Simulation summary

* WMoO6 (R3m): DFT (r2SCAN) (remark: has imaginary modes; without LO-TO splitting) ω_max(Γ) 1061 cm^-1
* orthorhombic Cs2Se3 (Cmc2_1, no. 36): r2SCAN+rVV10 (remark: without LO-TO splitting) ω_max(Γ) 252 cm^-1
* layered perovskite K2MgF4: DFT (r2SCAN) (remark: without LO-TO splitting) ω_max(Γ) 495 cm^-1
* Sr2Cu(SeO3)3 (P-1): DFT (r2SCAN) (remark: without LO-TO splitting) ω_max(Γ) 829 cm^-1
* tetragonal Sr4CaAu2O8 (I4/mmm, no. 139): DFT (r2SCAN) (remark: without LO-TO splitting) ω_max(Γ) 586 cm^-1
* rhombohedral La4Ge3S12 (R3c, no. 161): DFT (r2SCAN) (remark: without LO-TO splitting) ω_max(Γ) 416 cm^-1
* monoclinic Li3Gd(BO3)2 (P2_1/c, no. 14): DFT (r2SCAN) (remark: without LO-TO splitting) ω_max(Γ) 1379 cm^-1
* CoGaAlO4 (P41): r2SCAN+U (remark: without LO-TO splitting) ω_max(Γ) 748 cm^-1
* monoclinic YSbSe3 (P2_1/m, no. 11): r2SCAN+rVV10 (remark: without LO-TO splitting) ω_max(Γ) 219 cm^-1
* LuVO3 perovskite: PBEsol+U (remark: without LO-TO splitting) ω_max(Γ) 645 cm^-1
* cubic PbTe2 (Pa-3, no. 205): r2SCAN+rVV10 (remark: without LO-TO splitting) ω_max(Γ) 183 cm^-1
* monoclinic LiHSO4 (lithium bisulfate) (P2_1/c, no. 14): r2SCAN+rVV10 (remark: without LO-TO splitting) ω_max(Γ) 3055 cm^-1
* Nb3VS6 (P6322): DFT (r2SCAN) (remark: without LO-TO splitting) ω_max(Γ) 420 cm^-1
* hexagonal CdThMo3O12 (P6_3/m, no. 176): DFT (r2SCAN) (remark: without LO-TO splitting) ω_max(Γ) 983 cm^-1
* cubic CuCr5Se8 (F-43m, no. 216): DFT (r2SCAN) (remark: without LO-TO splitting) ω_max(Γ) 271 cm^-1
* C2H9Ag2N2S3Sb (Pc): r2SCAN+rVV10 (remark: without LO-TO splitting) ω_max(Γ) 3428 cm^-1
* BiGaO3 (Pnma): DFT (r2SCAN) (remark: has imaginary modes; without LO-TO splitting) ω_max(Γ) 654 cm^-1
* pyrochlore erbium ruthenate: DFT (r2SCAN) (remark: without LO-TO splitting) ω_max(Γ) 712 cm^-1
* monoclinic AgCuGeSe3 (Cc, no. 9): DFT (r2SCAN) (remark: without LO-TO splitting) ω_max(Γ) 280 cm^-1
* orthorhombic C2H6AlBr3Te (Pbcm, no. 57): r2SCAN+rVV10 (remark: without LO-TO splitting) ω_max(Γ) 3180 cm^-1
* cubic Ca12Bi4PN3 (Im-3m, no. 229): r2SCAN+rVV10 (remark: without LO-TO splitting) ω_max(Γ) 467 cm^-1
* monoclinic Ca2InVO6 (P2_1/c, no. 14): DFT (r2SCAN) (remark: without LO-TO splitting) ω_max(Γ) 761 cm^-1
* monoclinic Sr2TiSnO6 (C2/m, no. 12): DFT (r2SCAN) (remark: without LO-TO splitting) ω_max(Γ) 804 cm^-1
* rhombohedral Sr2CaV2O8 (R-3m, no. 166): DFT (r2SCAN) (remark: has imaginary modes; without LO-TO splitting) ω_max(Γ) 941 cm^-1
* monoclinic DyMoO4F (P2_1/c, no. 14): DFT (r2SCAN) (remark: without LO-TO splitting) ω_max(Γ) 994 cm^-1
* berthierite (FeSb2S4) (Pnma): DFT (r2SCAN) (remark: without LO-TO splitting) ω_max(Γ) 351 cm^-1
* tsumgallite (gallium oxide hydroxide): DFT (r2SCAN) (remark: without LO-TO splitting) ω_max(Γ) 3104 cm^-1
* orthorhombic SrCa2S3 (Immm, no. 71): DFT (r2SCAN) (remark: without LO-TO splitting) ω_max(Γ) 257 cm^-1
* triclinic BaBi6O4(PO4)4 (P-1, no. 2): DFT (r2SCAN) (remark: without LO-TO splitting) ω_max(Γ) 1052 cm^-1
* tetragonal YFe2Ge2 (I4/mmm, no. 139): DFT (r2SCAN) (remark: without LO-TO splitting) ω_max(Γ) 258 cm^-1
* Sc2Te5O13 (P-1): r2SCAN+rVV10 (remark: without LO-TO splitting) ω_max(Γ) 814 cm^-1
* cubic Bi13O20 (I23, no. 197): DFT (r2SCAN) (remark: without LO-TO splitting) ω_max(Γ) 623 cm^-1